Computed values

## rhombohedral neodymium aluminum borate
HSE06 results
remark: 4f moments left out
magnetization M: 0.00 Bohr magnetons per atom